Calculated properties

Zn<sub>2</sub>PbO<sub>4</sub> in Cmmm, no. 65 / HSE06 / enthalpy of formation: -1.20 eV/atom
NaAuF<sub>4</sub> in C2/m, no. 12 / AFQMC / cohesive energy per atom: 3.096 eV/atom
MnP-type NiGe / HSE12s / computed energy band gap: 0.00 eV
Hf<sub>2</sub>SiB<sub>6</sub> in P6/mmm, no. 191 / HSE06 / wavenumber of the lowest-lying optical phonon at the Brillouin zone centre (negative if imaginary): -215.0 cm^-1